{"compound": "BaCaO12P4", "space_group": "#14", "method": "r2SCAN", "electron occupation of the 5p subshell per barium atom": 6.0, "band center ε_5p − E_VBM of occupied Ba states [eV]": -9.58, "electron occupation of the 3p subshell per phosphorus atom": 1.1, "band center ε_3p − E_VBM of occupied P states [eV]": -5.39, "electron occupation of the 2p subshell per oxygen atom": 5.1, "band center ε_2p − E_VBM of occupied O states [eV]": -2.51}
{"compound": "MgPt5Sn intermetallic", "space_group": "#123", "method": "r2SCAN", "G-modulus [GPa]": 71.5, "Young's modulus E [GPa]": 190, "negative ratio of transverse to axial strain": 0.33, "ρ [g/cm^3]": 15.6, "K [GPa]": 184, "A^U": 0.47}
{"compound": "As2BaSe4", "space_group": "#9", "method": "r2SCAN+rVV10", "nearest-neighbour As–Se distance [Å]": 2.36, "nearest-neighbour Ba–Se distance [Å]": 3.26}
{"compound": "Cs2KPuI6", "space_group": "Fm-3m", "method": "r2SCAN+rVV10", "magnetic moment per atom [μ_B/atom]": 0.00}